{"compound": "CCCCO(ads) on Mo(110)", "method": "rev-vdW-DF2", "shortest C–Mo bond length between adsorbate and surface [Å]": 2.06, "shortest O–Mo bond length between adsorbate and surface [Å]": 2.15, "longest carbon-carbon bond length in the adsorbate [Å]": 1.41, "intramolecular C–O bond length of the adsorbed species [Å]": 1.30}